Formula, Case, Functional, Remark, ΔE‡ for 10 Å migration from the lowest-energy site [eV]
one additional Mg atom in an amorphous SiO₂ network carrying one OH group per six Si atoms, "charge state +2, averaged over cells", DFT (r2SCAN), not checked against measurements; the glass is a bond-switching model; a lower path may be missing, 1.84
an extra Mo atom in amorphous silicon oxycarbide with 9% C and no H, "charge 0, mean over cells", DFT (r2SCAN), not checked against measurements; the glass is a bond-switching model, 3.09
an extra Zn atom in amorphous SiOₓ with x = 1.5, "charge 0, mean over cells", DFT (r2SCAN), not checked against measurements; the glass is a bond-switching model, 1.28
interstitial Cu atom in a-SiOₓ (x = 1.75), "charge state +1, averaged over cells", r²SCAN+rVV10 on r²SCAN geometries, not checked against measurements; the glass is a bond-switching model, 0.83
single Mo interstitial in borosilicate glass containing four B per 15 Si atoms, "charge state +1, averaged over cells", HSE06 on r²SCAN geometries, not checked against measurements; the glass is a bond-switching model, 0.61
single Li interstitial in borosilicate glass containing four B per 15 Si atoms, "charge state 0, averaged over cells", r²SCAN+rVV10 on r²SCAN geometries, not checked against measurements; the glass is a bond-switching model; charge or spin leaves the guest in some cells; a lower path may be missing, 1.07
interstitial Ir in organosilicate glass (SiCOH) with a CH3/Si ratio of 2/3, "charge state +1, averaged over cells", DD-PBE0 on r²SCAN geometries, not checked against measurements; the glass is a bond-switching model; a saddle is unconfirmed; a lower path may be missing, 3.03
excess Li atom in non-crystalline Si₂N₂O, "charge state +1, averaged over cells", DD-PBE0 on r²SCAN geometries, "not checked against measurements; a learned potential made the glass; may be too low, as a lower state was found; the guest binds to a flaw of the glass in some cells", 1.33
excess Cu atom in non-crystalline Al₃O₃N, "charge state +1, averaged over cells", HSE06 on r²SCAN geometries, not checked against measurements; a learned potential made the glass, 2.41
extra Na atom in borophosphosilicate glass with 3 B and 2 P per 14 Si, "charge state +1, averaged over cells", PBEsol on r²SCAN geometries, not checked against measurements; the glass is a bond-switching model, 1.20
interstitial Li in organosilicate glass (SiCOH) with a CH3/Si ratio of 2/3, "charge state +1, averaged over cells", PBEsol on r²SCAN geometries, not checked against measurements; the glass is a bond-switching model, 0.82
extra gallium atom in fluorosilicate glass (SiOF) with F content of 7%, "charge state +1, averaged over cells", PBEsol on r²SCAN geometries, not checked against measurements; the glass is a bond-switching model; a lower path may be missing, 0.66
excess Bi atom in non-crystalline Al₂O₃, "charge state +1, averaged over cells", DD-PBE0 on r²SCAN geometries, not checked against measurements; a learned potential made the glass; a lower path may be missing, 4.59
interstitial Al atom in a-SiOₓ (x = 1.5), "charge state 0, averaged over cells", PBEsol on r²SCAN geometries, not checked against measurements; the glass is a bond-switching model, 1.88
extra Mo atom in organosilicate glass (SiCOH) with one methyl group to each Si, "charge state +1, averaged over cells", r²SCAN+rVV10 on r²SCAN geometries, not checked against measurements; the glass is a bond-switching model; a saddle is unconfirmed, 1.44
excess Mo atom in non-crystalline Nb₂O₅, "charge state +6, averaged over cells", DD-PBE0 on r²SCAN geometries, not checked against measurements; a learned potential made the glass; a saddle is unconfirmed; a lower path may be missing, 4.54
excess Y atom in non-crystalline Si₄O₅N₂, "charge state 0, averaged over cells", DFT (r2SCAN), not checked against measurements; a learned potential made the glass; charge or spin leaves the guest in some cells; a lower path may be missing, 3.44
an extra Zn atom in amorphous SiO2 with one OH group to six Si, "charge 0, mean over cells", HSE06 on r²SCAN geometries, not checked against measurements; the glass is a bond-switching model; a lower path may be missing, 2.39
excess Li atom in non-crystalline Al₂O₃, "charge state +1, averaged over cells", DD-PBE0 on r²SCAN geometries, not checked against measurements; a learned potential made the glass, 1.93
excess K atom in non-crystalline SrTiO₃, "charge state +1, averaged over cells", DD-PBE0 on r²SCAN geometries, not checked against measurements; a learned potential made the glass; a lower path may be missing, 2.12
an extra Na atom in organosilicate glass (SiCOH) with CH2 as a quarter of its bridges, "charge +1, mean over cells", PBEsol on r²SCAN geometries, not checked against measurements; the glass is a bond-switching model, 0.69
an extra Sn atom in amorphous Al2O3, "charge +2, mean over cells", r²SCAN+rVV10 on r²SCAN geometries, not checked against measurements; a learned potential made the glass; a lower path may be missing, 4.59
excess Al atom in non-crystalline Al₂SiO₅, "charge state +3, averaged over cells", PBEsol on r²SCAN geometries, not checked against measurements; a learned potential made the glass; a lower path may be missing, 2.85
excess Rb atom in non-crystalline InGaZnO₄, "charge state +1, averaged over cells", HSE06 on r²SCAN geometries, not checked against measurements; a learned potential made the glass; a lower path may be missing, 3.69